DFT results

AgAlZr2 [#139]; PBEsol; lowest optical phonon at the zone centre (negative if imaginary): 115.1 cm⁻¹